Calculated properties

[HSE] Cr_Mo–H_ad defect pair in a free-standing trigonal-prismatic (2H) MoTe2 monolayer (remark: the same atoms are lower as another defect; a hybrid suits the metal reservoir poorly; not checked against measurements): formation energy when neutral (from bcc Cr, H2 gas and bcc Mo) = 1.77 eV